Calculated properties

Q: What does r²SCAN+rVV10 give for the reaction O-GaMe2* + tBuOH → O-GaMe(OtBu)* + CH4 (co-reactant's ligand exchange; following O-H* + GaMe3 → O-GaMe2* + CH4; the grafted Ga is bonded to one O and one OH of the surface) on α-cristobalite SiO2(101) with a single-silanol surface concentration of 4.9 × 10¹⁴ cm⁻² (1.63 nm² cell)?
A: The newly formed Ga–O bond distance in the final state is 1.82 angstrom and the newly formed H–O bond distance in the final state is 0.98 angstrom.